First-principles data

At the DFT (r2SCAN) level, Te-for-As substitution at the NiAl/GaAs interface, NiAl(001) ∥ GaAs(001) (1.56×10¹⁴ per cm²) (remark: a lone dopant may differ; an idealized interface; this method failed its lab check on Si and Ge) shows an energy relative to the main interface site (in place of As, in the interior of GaAs) of 1.16 eV, an energy relative to the main interface site (in place of As, in the seventh atomic layer of GaAs) of 0.93 eV, an energy relative to the main interface site (in place of As, in the third atomic layer of GaAs) of 0.41 eV and an energy relative to the main interface site (in place of As, in the first atomic layer of GaAs) of 0.00 eV.

According to DFT (r2SCAN), S in place of Ge or Si at the interface of SiO2 on Si0.75Ge0.25(001) (1.66×10¹⁴ per cm²) (remark: another sort of site lies lower; energies inside the oxide are probably several eV too high; a lone dopant may differ; an idealized interface; this method failed its lab check) has an energy relative to the main interface site (in place of Ge, in the interior of Si0.75Ge0.25) of 0.96 eV, an energy relative to the main interface site (in place of Si, in the interior of Si0.75Ge0.25) of 1.06 eV, an energy relative to the main interface site (in place of Si, in the third atomic layer of Si0.75Ge0.25) of 0.22 eV, an energy relative to the main interface site (in place of Ge, in the third atomic layer of Si0.75Ge0.25) of 0.10 eV, an energy relative to the main interface site (in place of Si, in the second atomic layer of Si0.75Ge0.25) of 0.00 eV and an energy relative to the main interface site (in place of Si, in the first atomic layer of Si0.75Ge0.25) of 3.85 eV.

At the DFT (r2SCAN) level, B segregated at the SiO2/Si(111) interface on the Si site, graded interface model (1.95×10¹⁴ per cm²) (remark: a nearly equal site gives another shift; energies inside the insulator are largely the cost of charging the slab; an idealized interface; this method failed its lab check) shows an energy relative to the main interface site (in place of Si, in the interior of Si) of 0.12 eV, an energy relative to the main interface site (in place of Si, in the sixth atomic layer of Si) of 0.09 eV, an energy relative to the main interface site (in place of Si, in the third atomic layer of Si) of 0.00 eV, an energy relative to the main interface site (in place of Si, in the first atomic layer of Si) of 0.53 eV, an energy relative to the main interface site (in place of Si, in the second atomic layer of Si) of 0.10 eV and an energy relative to the main interface site (in place of Si, in the interior of SiO2) of 2.64 eV.

At the DFT (r2SCAN) level, the In0.5Al0.5P/In0.5Ga0.5P(001) heterojunction with an interfacial Cu interstitial (1.55×10¹⁴ per cm²) shows an energy relative to the main interface site (as an interstitial, in the interior of In0.5Ga0.5P) of 0.13 eV, an energy relative to the main interface site (as an interstitial, in the interface) of 0.00 eV and an energy relative to the main interface site (as an interstitial, in the interior of In0.5Al0.5P) of -0.01 eV.

At the DFT (r2SCAN) level, C-for-Ge/Si substitution at the NiSi0.5Ge0.5(010)/Si0.5Ge0.5(001) heterointerface (1.62×10¹⁴ per cm²) (remark: another sort of site lies lower; an idealized interface; this method failed its lab check) shows an energy relative to the main interface site (as an interstitial, in the interface) of -0.11 eV, an energy relative to the main interface site (in place of Si, in the first atomic layer of NiSi0.5Ge0.5) of 0.00 eV, an energy relative to the main interface site (in place of Ge, in the second atomic layer of NiSi0.5Ge0.5) of 0.52 eV, an energy relative to the main interface site (in place of Ni, in the interior of NiSi0.5Ge0.5) of 0.89 eV and an energy relative to the main interface site (in place of Ge, in the interior of NiSi0.5Ge0.5) of 1.64 eV.

At the DFT (r2SCAN) level, indium replacing silicon at the interface between NiSi(100) and Si(111) (1.3×10¹⁴ per cm²) (remark: the contact is strongly strained; an idealized interface; this method failed its lab check) shows an energy relative to the main interface site (in place of Si, in the third atomic layer of NiSi) of 0.14 eV and an energy relative to the main interface site (in place of Si, in the interior of NiSi) of 0.80 eV.

At the DFT (r2SCAN) level, interfacial Mo_Co in CoSi2(110)/Si(110) (1.59×10¹⁴ per cm²) (remark: another sort of site lies lower; the contact is strongly strained; an idealized interface; this method failed its lab check) shows an energy relative to the main interface site (as an interstitial, in the interior of Si) of 1.68 eV, an energy relative to the main interface site (in place of Co, in the first atomic layer of CoSi2) of 0.00 eV, an energy relative to the main interface site (as an interstitial, in the interface) of -0.78 eV, an energy relative to the main interface site (in place of Co, in the second atomic layer of CoSi2) of 0.32 eV, an energy relative to the main interface site (in place of Co, in the interior of CoSi2) of 0.26 eV and an energy relative to the main interface site (as an interstitial, in the interior of CoSi2) of -0.47 eV.

At the DFT (r2SCAN) level, interfacial Zr occupying the Ni site in the NiSi0.5Ge0.5(010)/Si0.5Ge0.5(001) junction (1.62×10¹⁴ per cm²) (remark: another sort of site lies lower; a lone dopant may differ; an idealized interface; this method failed its lab check) shows an energy relative to the main interface site (in place of Ge, in the interior of Si0.5Ge0.5) of 2.70 eV, an energy relative to the main interface site (in place of Si, in the interior of Si0.5Ge0.5) of 2.65 eV, an energy relative to the main interface site (in place of Ni, in the second atomic layer of NiSi0.5Ge0.5) of 0.00 eV, an energy relative to the main interface site (in place of Si, in the third atomic layer of NiSi0.5Ge0.5) of -0.16 eV, an energy relative to the main interface site (in place of Ni, in the third atomic layer of NiSi0.5Ge0.5) of 1.02 eV and an energy relative to the main interface site (in place of Ge, in the third atomic layer of NiSi0.5Ge0.5) of -0.06 eV.

At the DFT (r2SCAN) level, a substitutional N impurity (Ge or Si site) at the Si0.75Ge0.25-on-Si(110) interface (1.19×10¹⁴ per cm²) (remark: another sort of site lies lower; the alloy is an ordered stand-in) shows an energy relative to the main interface site (in place of Si, in the interior of Si) of 0.17 eV, an energy relative to the main interface site (as an interstitial, in the interior of Si) of -0.11 eV, an energy relative to the main interface site (in place of Si, in the fifth atomic layer of Si) of 0.37 eV, an energy relative to the main interface site (in place of Si, in the third atomic layer of Si) of 0.35 eV, an energy relative to the main interface site (in place of Si, in the first atomic layer of Si) of 0.30 eV and an energy relative to the main interface site (in place of Ge, in the first atomic layer of Si0.75Ge0.25) of 0.00 eV.

At the hybrid DFT (HSE06) level, antimony sitting on germanium or silicon sites where the SiO2 layer meets the underlying Si0.75Ge0.25(001) (1.66×10¹⁴ per cm²) (remark: energies inside the oxide are probably several eV too high; an idealized interface; this method failed its lab check) shows an energy relative to the main interface site (in place of Ge, in the interior of Si0.75Ge0.25) of -0.15 eV, an energy relative to the main interface site (in place of Ge, in the third atomic layer of Si0.75Ge0.25) of 0.00 eV and an energy relative to the main interface site (in place of Si, in the interior of SiO2) of 5.30 eV.

At the DFT (r2SCAN) level, the Si/Si0.75Ge0.25(001) heterostructure with Al replacing an interfacial Ge or Si atom (1.66×10¹⁴ per cm²) (remark: the alloy is an ordered stand-in) shows an energy relative to the main interface site (in place of Si, in the first atomic layer of Si0.75Ge0.25) of 0.04 eV and an energy relative to the main interface site (in place of Si, in the interior of Si) of 0.17 eV.

According to hybrid DFT (HSE06), GaAs on Ge(110) with Be incorporated on Ge sites at the interface (1.46×10¹⁴ per cm²) has an energy relative to the main interface site (in place of Ge, in the interior of Ge) of 0.13 eV and an energy relative to the main interface site (in place of Ge, in the first atomic layer of Ge) of 0.00 eV.

According to hybrid DFT (HSE06), hafnium sitting on germanium or silicon sites where the SiO2 layer meets the underlying Si0.75Ge0.25(001) (1.66×10¹⁴ per cm²) (remark: energies inside the oxide are probably several eV too high; a lone dopant may differ; an idealized interface; this method failed its lab check) has an energy relative to the main interface site (in place of Si, in the interior of Si0.75Ge0.25) of 3.61 eV, an energy relative to the main interface site (in place of Si, in the interface) of 0.00 eV and an energy relative to the main interface site (in place of Si, in the interior of SiO2) of -0.03 eV.

According to hybrid DFT (HSE06), C49-TiSi2(010)/Si(001):Se_Si, interface site (1.69×10¹⁴ per cm²) (remark: the contact is strongly strained; a lone dopant may differ; an idealized interface; the same calculation in r2SCAN failed its lab check) has an energy relative to the main interface site (in place of Si, in the interior of Si) of 2.99 eV, an energy relative to the main interface site (in place of Si, in the third atomic layer of Si) of 1.83 eV, an energy relative to the main interface site (in place of Si, in the first atomic layer of C49-TiSi2) of 0.00 eV and an energy relative to the main interface site (in place of Si, in the interior of C49-TiSi2) of 2.77 eV.

According to hybrid DFT (HSE06), H as an interstitial at the interface of TiC(111) on 4H-SiC(0001) (3.05×10¹⁴ per cm²) (remark: a nearly equal site gives another shift; a lone dopant may differ; an idealized interface; the same calculation in r2SCAN failed its lab check on Si and Ge) has an energy relative to the main interface site (as an interstitial, in the interior of 4H-SiC) of 2.90 eV, an energy relative to the main interface site (as an interstitial, in the interface) of 0.00 eV and an energy relative to the main interface site (as an interstitial, in the interior of TiC) of 0.66 eV.

At the DFT (r2SCAN) level, P in place of Si at the interface of TiN(111) on 4H-SiC(0001) (3.05×10¹⁴ per cm²) (remark: a lone dopant may differ; an idealized interface; this method failed its lab check on Si and Ge) shows an energy relative to the main interface site (in place of Si, in the interior of 4H-SiC) of 1.10 eV, an energy relative to the main interface site (in place of Si, in the fifth atomic layer of 4H-SiC) of 0.84 eV, an energy relative to the main interface site (in place of Si, in the third atomic layer of 4H-SiC) of 0.50 eV and an energy relative to the main interface site (in place of Si, in the first atomic layer of 4H-SiC) of 0.00 eV.

According to DFT (r2SCAN), Mg in place of Ge or Si at the interface of Si0.75Ge0.25 on Si(001) (1.69×10¹⁴ per cm²) (remark: the alloy is an ordered stand-in) has an energy relative to the main interface site (in place of Si, in the interior of Si) of 0.25 eV, an energy relative to the main interface site (in place of Si, in the sixth atomic layer of Si) of 0.26 eV, an energy relative to the main interface site (in place of Si, in the third atomic layer of Si) of 0.23 eV, an energy relative to the main interface site (in place of Si, in the second atomic layer of Si) of 0.21 eV, an energy relative to the main interface site (in place of Si, in the first atomic layer of Si) of 0.25 eV and an energy relative to the main interface site (in place of Si, in the first atomic layer of Si0.75Ge0.25) of 0.07 eV.

According to DFT (r2SCAN), NiSi(010) film on Si(001) substrate, W on the Ni site at the interface (1.69×10¹⁴ per cm²) (remark: an idealized interface; this method failed its lab check) has an energy relative to the main interface site (as an interstitial, in the interior of Si) of 2.99 eV, an energy relative to the main interface site (in place of Ni, in the second atomic layer of NiSi) of 0.00 eV, an energy relative to the main interface site (in place of Ni, in the third atomic layer of NiSi) of 0.43 eV and an energy relative to the main interface site (in place of Ni, in the interior of NiSi) of 0.61 eV.

At the DFT (r2SCAN) level, the In0.5Al0.5P/In0.5Ga0.5P(001) heterojunction with an interfacial H interstitial (1.55×10¹⁴ per cm²) shows an energy relative to the main interface site (as an interstitial, in the interior of In0.5Ga0.5P) of -0.02 eV, an energy relative to the main interface site (as an interstitial, in the interface) of 0.00 eV and an energy relative to the main interface site (as an interstitial, in the interior of In0.5Al0.5P) of 0.08 eV.

At the hybrid DFT (HSE06) level, the Ge/Si(001) heterojunction with Br incorporated interstitially at the interface (1.69×10¹⁴ per cm²) shows an energy relative to the main interface site (as an interstitial, in the interior of Si) of 0.19 eV, an energy relative to the main interface site (as an interstitial, in the interface) of 0.00 eV and an energy relative to the main interface site (as an interstitial, in the interior of Ge) of 1.46 eV.

According to DFT (r2SCAN), the SiO2/Si0.5Ge0.5(001) heterojunction with an interfacial H interstitial (1.62×10¹⁴ per cm²) (remark: another sort of site lies lower; a nearly equal site gives another shift; energies inside the oxide are probably several eV too high; an idealized interface; this method failed its lab check) has an energy relative to the main interface site (as an interstitial, in the interior of Si0.5Ge0.5) of 0.32 eV, an energy relative to the main interface site (as an interstitial, in the interface) of 0.00 eV, an energy relative to the main interface site (in place of O, in the interface) of -0.46 eV, an energy relative to the main interface site (in place of O, in the interior of SiO2) of 0.74 eV and an energy relative to the main interface site (as an interstitial, in the interior of SiO2) of 0.89 eV.

At the DFT (r2SCAN) level, C49-TiSi2(131)/Si(111):C_Si, interface site (1.3×10¹⁴ per cm²) (remark: another sort of site lies lower; an idealized interface; this method failed its lab check) shows an energy relative to the main interface site (in place of Si, in the interior of C49-TiSi2) of 1.01 eV and an energy relative to the main interface site (as an interstitial, in the interior of C49-TiSi2) of 1.13 eV.

According to hybrid DFT (HSE06), CoSi2/Si(001) contact with the sevenfold interface structure and C dopant atoms on interfacial Si sites (1.69×10¹⁴ per cm²) (remark: another sort of site lies lower; the contact is strongly strained; an idealized interface; the same calculation in r2SCAN failed its lab check) has an energy relative to the main interface site (in place of Si, in the interior of Si) of -0.06 eV, an energy relative to the main interface site (in place of Si, in the third atomic layer of Si) of 0.00 eV, an energy relative to the main interface site (in place of Co, in the first atomic layer of CoSi2) of -0.43 eV and an energy relative to the main interface site (in place of Si, in the interior of CoSi2) of 2.17 eV.

According to hybrid DFT (HSE06), Bi incorporated on the As sublattice at the AlAs-on-GaAs(001) interface (1.56×10¹⁴ per cm²) has an energy relative to the main interface site (in place of As, in the interior of GaAs) of 0.00 eV, an energy relative to the main interface site (in place of As, in the third atomic layer of GaAs) of 0.00 eV and an energy relative to the main interface site (in place of As, in the interior of AlAs) of 0.33 eV.

According to DFT (r2SCAN), tin sitting on gallium or indium sites where the In0.25Ga0.75N layer meets the underlying GaN(0001) (2.85×10¹⁴ per cm²) has an energy relative to the main interface site (in place of Ga, in the interior of GaN) of 0.29 eV, an energy relative to the main interface site (in place of Ga, in the fifth atomic layer of GaN) of 0.23 eV, an energy relative to the main interface site (in place of Ga, in the third atomic layer of GaN) of 0.17 eV, an energy relative to the main interface site (in place of Ga, in the first atomic layer of GaN) of 0.02 eV, an energy relative to the main interface site (in place of Ga, in the second atomic layer of In0.25Ga0.75N) of 0.04 eV and an energy relative to the main interface site (in place of In, in the second atomic layer of In0.25Ga0.75N) of 0.00 eV.

According to DFT (r2SCAN), indium replacing silicon at the interface between MoSi2(110) and Si(111) (1.95×10¹⁴ per cm²) (remark: the contact is strongly strained; an idealized interface; this method failed its lab check) has an energy relative to the main interface site (in place of Si, in the interior of Si) of 1.29 eV, an energy relative to the main interface site (in place of Si, in the sixth atomic layer of Si) of 1.23 eV, an energy relative to the main interface site (in place of Si, in the third atomic layer of Si) of 1.04 eV, an energy relative to the main interface site (in place of Si, in the first atomic layer of Si) of 0.97 eV, an energy relative to the main interface site (in place of Si, in the first atomic layer of MoSi2) of 0.00 eV and an energy relative to the main interface site (in place of Si, in the interface) of 0.01 eV.

According to DFT (r2SCAN), nitrogen replacing silicon at the interface between Sc3Si5(11-20) and Si(001) (1.12×10¹⁴ per cm²) (remark: another sort of site lies lower; an idealized interface; this method failed its lab check) has an energy relative to the main interface site (in place of Si, in the interior of Si) of 1.82 eV, an energy relative to the main interface site (as an interstitial, in the interior of Si) of 1.67 eV, an energy relative to the main interface site (in place of Si, in the seventh atomic layer of Si) of 1.90 eV, an energy relative to the main interface site (in place of Si, in the third atomic layer of Si) of 0.94 eV, an energy relative to the main interface site (in place of Si, in the second atomic layer of Si) of 0.89 eV and an energy relative to the main interface site (in place of Si, in the first atomic layer of Si) of 0.68 eV.

At the DFT (r2SCAN) level, substitutional Ni on the Ti site at the Ti3SiC2(0001)/4H-SiC(0001) interface (3.05×10¹⁴ per cm²) (remark: an idealized interface; this method failed its lab check on Si and Ge) shows an energy relative to the main interface site (in place of Ti, in the first atomic layer of Ti3SiC2) of 0.00 eV and an energy relative to the main interface site (in place of Ti, in the interior of Ti3SiC2) of -0.19 eV.

According to DFT (r2SCAN), selenium replacing silicon at the interface between NiSi(100) and Si(111) (1.3×10¹⁴ per cm²) (remark: the contact is strongly strained; an idealized interface; this method failed its lab check) has an energy relative to the main interface site (in place of Si, in the interior of Si) of 1.41 eV, an energy relative to the main interface site (in place of Si, in the sixth atomic layer of Si) of 1.31 eV, an energy relative to the main interface site (in place of Si, in the third atomic layer of Si) of 0.56 eV, an energy relative to the main interface site (in place of Si, in the second atomic layer of Si) of 0.29 eV, an energy relative to the main interface site (in place of Si, in the first atomic layer of Si) of 0.00 eV and an energy relative to the main interface site (in place of Si, in the interior of NiSi) of 1.12 eV.

According to DFT (r2SCAN), Ga in place of Si at the interface of Pt2Si(001) on Si(001) (1.69×10¹⁴ per cm²) (remark: another sort of site lies lower; the contact is strongly strained; an idealized interface; this method failed its lab check) has an energy relative to the main interface site (in place of Si, in the interior of Si) of 0.67 eV, an energy relative to the main interface site (in place of Si, in the seventh atomic layer of Si) of 0.58 eV, an energy relative to the main interface site (in place of Si, in the third atomic layer of Si) of 0.27 eV, an energy relative to the main interface site (in place of Si, in the second atomic layer of Si) of 0.30 eV, an energy relative to the main interface site (in place of Si, in the first atomic layer of Si) of 0.11 eV and an energy relative to the main interface site (in place of Si, in the first atomic layer of Pt2Si) of 0.00 eV.

According to hybrid DFT (HSE06), substitutional Sb on Ge or Si sites at the Si0.5Ge0.5/Ge(001) interface (1.55×10¹⁴ per cm²) (remark: the alloy is an ordered stand-in) has an energy relative to the main interface site (in place of Ge, in the interior of Ge) of 0.12 eV, an energy relative to the main interface site (in place of Ge, in the first atomic layer of Si0.5Ge0.5) of 0.02 eV, an energy relative to the main interface site (in place of Ge, in the second atomic layer of Si0.5Ge0.5) of 0.00 eV and an energy relative to the main interface site (in place of Ge, in the interior of Si0.5Ge0.5) of -0.07 eV.

According to DFT (r2SCAN), Mn in place of Al or In at the interface of In0.5Al0.5As on InP(001) (1.43×10¹⁴ per cm²) has an energy relative to the main interface site (in place of Al, in the interior of In0.5Al0.5As) of 0.01 eV.